First-principles data

WSSe, 2D sheet, +1% biaxial strain in its plane; PBEsol (remark: doubtful); hole eff. mass (directional harmonic avg.): 0.443 mₑ